compound, space group, case, method, γ_surf [J/m²]
half-Heusler NbRuSb, F-43m, "(110) surface, ending in NbRuSb over NbRuSb", r²SCAN, 1.97
AgAlHg2Te4(110) surface, I-42m, terminated by a half-occupied layer of Hg over Te, r2SCAN+rVV10, 0.41
BaPt2S3(100) surface, P41212, terminated by Pt over S, r²SCAN, 0.91
Ba2IrO4(001) surface, I41/acd, terminated by O over Ba, r²SCAN, 0.43
CaMgPb(001) surface, Pnma, terminated by Ca over Pb, r²SCAN, 0.76
HLa2LiO3(011) surface, Immm, terminated by a half-occupied layer of LiH over O, r²SCAN, 0.87
AlNZr3(010) surface, Cmcm, terminated by a half-occupied layer of Al over 2 Zr, r²SCAN, 2.05
AgCr2O8Sc(100) surface, I-4m2, terminated by O over O and AgScCr2O4, r²SCAN, 0.19